formula  case  theory  remark  anharmonic vibrational frequency in the Morse approximation [1/cm]
β-Si₃N₄(10-10) surface terminated with 4.5 NH₂ and 4.5 NH per nm²  band of the symmetric N-H stretch of hydrogen-bonded NH2 bonded to Si (4 modes per cell) at the reacting site before the step N-H* + Hf(NMe2)4 → N-Hf(NMe2)3* + HNMe2, simulation cell of 1.3 nm²  r2SCAN+rVV10  such values missed their lab check in r2SCAN+rVV10; rough for a hydrogen-bonded group  3256
hydroxylated monoclinic HfO₂(-111) slab carrying 2.3 bridging and 2.3 terminal OH groups per square nanometer  band of the O-H stretch of hydrogen-bonded OH bonded to two Hf (the lower in wavenumber of 2 such; one mode per cell) at the reacting site after the step O-H* + SiCl4 → O-SiCl3* + HCl, simulation cell of 1.3 nm²  r2SCAN+rVV10  such values missed their lab check in r2SCAN+rVV10; the product may have lower forms; rough for a hydrogen-bonded group  2967
amorphous InGaZnO4 with 6.9 OH per nm²  band of the O-H stretch of hydrogen-bonded OH bonded to Sn (one mode per cell) at the reacting site after the step O-SnMe3* + H2O → O-SnMe2(OH)* + CH4 (earlier: SnMe4 binds at O-H and loses Me as CH4), 1.2 nm² cell  r2SCAN+rVV10  such values missed their lab check in r2SCAN+rVV10; one small patch, and a learned potential made the glass; the product may have lower forms; rough for a hydrogen-bonded group  3176
hydroxylated (101) face of α-cristobalite SiO₂ with 4.9 OH nm⁻² present as single silanols  band of the O-H stretch of hydrogen-bonded OH bonded to Si (one mode per cell) at the reacting site before the step Hf-O-H* + Hf(NMe2)4 → Hf-O-Hf(NMe2)3* + HNMe2 (earlier: HfCl4 binds at O-H and loses Cl as HCl, then H2O replaces the grafted group's Cl with OH, releasing HCl (three times)), simulation cell of 1.6 nm²  r2SCAN+rVV10  such values missed their lab check in r2SCAN+rVV10; rough for a hydrogen-bonded group  3090
OH-terminated α-Al₂O₃(1-102) with 4.1 terminal OH nm⁻² and 4.1 bridging OH nm⁻²  band of the O-H stretch of hydrogen-bonded OH bonded to three Al (4 modes per cell) at the reacting site before the step O-H* + HfCl4 → O-HfCl3* + HCl, simulation cell of 1.2 nm²  r2SCAN+rVV10  such values missed their lab check in r2SCAN+rVV10; rough for a hydrogen-bonded group  2522